Cu/Rh(2 ML)/Ru(0001) (single adatom, pseudomorphic film) was studied in r²SCAN+rVV10 (remark: this method missed its lab check on metal adatoms; the slab's magnetism may be an artefact; the added element's arrangement is assumed), where its Eb of the adatom relative to the free atom (negative = bound) equals -3.502 eV.
a single Cu adatom on Cu(110) was studied in DFT (PBEsol) (remark: the same calculation in r2SCAN+rVV10 missed its lab check on metal adatoms), where its Eb of the adatom relative to the free atom (negative = bound) equals -3.695 eV.
a single Mo adatom atop a coherently strained Pd monolayer on Mo(110) was studied in r²SCAN+rVV10 (remark: this method missed its lab check on metal adatoms; functionals disagree on its spin; the added element's arrangement is assumed), where its Eb of the adatom relative to the free atom (negative = bound) equals -2.669 eV.
Within r²SCAN+rVV10, isolated Cu_ad on W(110) (biaxial tension, ε = 1.5%) (remark: this method missed its lab check on metal adatoms) is found to have an Eb of the adatom relative to the free atom (negative = bound) of -3.974 eV.